Q: What does DFT-PBEsol give for alpha-Sr2VO4 (I4/mmm) (-1.5% biaxial strain in the (001) plane)?
A: The electronic density of states near the Fermi level (within about 0.2 eV) is 0.267 states/eV per atom, the spin polarisation in the vicinity of the Fermi level is 80.40 %, the max. atomic spin moment m_s is 0.767 μ_B, the strain energy is 5.658 meV atom⁻¹ and the average of the two in-plane principal stresses (tension taken as positive) is -4.890 GPa.

Task: estimate the DFT-r2SCAN result for Au2 In1 Ti1 (P4/mmm, No. 123).
Answer: electronic density of states near the Fermi level (within about 0.2 eV) 0.472 states/eV per atom, average Fermi velocity 6.363 10⁵ m/s, spin polarisation in the vicinity of the Fermi level 9.38 % and max. atomic spin moment m_s 0.820 μ_B

Task: estimate the v2-sregTM result for La2RhPt3Sn4 (P-4m2) (at 4 GPa).
Answer: electronic density of states near the Fermi level (within about 0.2 eV) 0.630 states/eV per atom

Task: estimate the r2SCAN+D3(BJ) result for rock-salt InTe (ε_[110] = +2%, uniaxial).
Answer: electronic density of states near the Fermi level (within about 0.2 eV) 0.457 states/eV per atom, average Fermi velocity 9.816 10⁵ m/s, strain energy 1.523 meV atom⁻¹ and σ (uniaxial, tension positive) 0.842 GPa